DFT results

The (Li_Ga–Si_Ga) defect complex in gallium mononitride (GaN) (charge +1, spin 1, about C1 symmetry, nucleus: Ga with 4 N at 1.92 to 1.95 Å, 1.95 Å from the atom with the most spin) was studied in PBEsol on HSE06 geometries (remark: the isotropic part lacks core polarization), where its isotropic ⁶⁹Ga hyperfine coupling a equals -36.3 MHz and its axial ⁶⁹Ga hyperfine coupling b (A∥ = a + 2b) equals 1.10 MHz.